Computed values

crystal & space group & system & functional & remark & result & expt. \\
\hline
Sr2NiMoO6 & I4/m & (100) facet & band alignment (HSE06, as a correction to r²SCAN+U+rVV10) & about 0.7 eV more on a face of like energy & ΔEc relative to GaAs (HSE06, most stable surface) 0.33 eV & - \\
La16CuSi11 & P-4 & - & r2SCAN & - & ρ 5.32 g/cm³; energy relative to competing phases 23 meV/atom; cohesive energy 4.91 eV per atom; electronic density of states at the Fermi level N(EF) 0.43 per eV per atom & - \\
ordered SrSe0.5S0.5 & R-3m & - & r2SCAN & - & mean atomic volume 29.2 Å³/atom & - \\
Y2CoIn6 & Cmmm & - & r2SCAN & - & shear modulus μ 20 GPa; Young's modulus 53 GPa & - \\
M-type HoTaO4 & - & - & r2SCAN & - & shear modulus μ 80 GPa; Young's modulus 207 GPa & - \\
GeCl2F2 & C2/c & - & HSE06 & - & calculated direct band gap 6.16 eV; calculated Eg (with SOC) 6.14 eV & - \\
RaMn23F48 & P1 & - & r²SCAN+U & - & E_form -2.98 eV per atom & - \\
Bi2Pt2O7 & Fd-3m & (100) facet & r2SCAN & - & surface energy per unit area 1.14 J/m² & - \\
Zr2Co17 & P6_3/mmc & (10-11) facet & r2SCAN & - & surface energy per unit area 2.44 J/m² & - \\
Pd7In & Fm-3m & - & r2SCAN & - & total magnetic moment per atom 0.00 μ_B/atom & - \\
4Hb-TaS2 & P63/mmc & - & r²SCAN+rVV10 & - & E_form -1.21 eV per atom & TaS2 (phase not stated): formation enthalpy -354 kJ/mol (298.15 K) \\
La7InAl7ZrO24 & Cm & - & r²SCANh & - & E_form -3.44 eV per atom & - \\
ScIn2Se4 & R-3m & (0001) surface & r²SCAN+rVV10 & - & work function Φ 3.95 eV & - \\
Ca2La2MgTi3O12 & P1 & - & r2SCAN & - & energy of the self-trapped hole level above the valence band maximum 1.79 eV; hole self-trapping energy 0.62 eV & - \\
orthorhombic Ni3(AsO4)2 & - & (130) facet & r2SCAN & - & cation-site H2O adsorption energy -1.48 eV; cation-site CO adsorption energy -0.99 eV; relative energy of adsorption ΔEad(CO) − ΔEad(H2O) at a surface metal or metalloid ion 0.49 eV & - \\
Sr2Zn3Ge & Fmmm & - & r²SCAN+rVV10 & - & mean surface energy of the equilibrium morphology 0.887 J/m²; ECS flatness 1.13; elongation of the equilibrium morphology 1.03; Wulff shape sphericity Ψ 0.94; formation energy of a 5 nm nanoparticle -0.230 eV per atom & - \\